Simulation summary

ordered Ta0.25Nb0.75O2 (space group #65), uniaxial strain ε = +1% along [001] by SevenNet-0 (machine-learned potential) -> energy relative to the unstrained cell 0.495 meV/atom, uniaxial stress, positive in tension 1.236 GPa
W3S4Se2, 2D slab, uniaxial ε = -1.5% along the shortest lattice translation by Stillinger-Weber (force field) -> energy relative to the unstrained cell 2.541 meV/atom, uniaxial stress, positive in tension -1.874 N/m